Simulation summary

DFT (r2SCAN) run on trigonal Zr₆Sn₂C₅ (P-3m1, #164) finished: V/N = 15.6 Å³/atom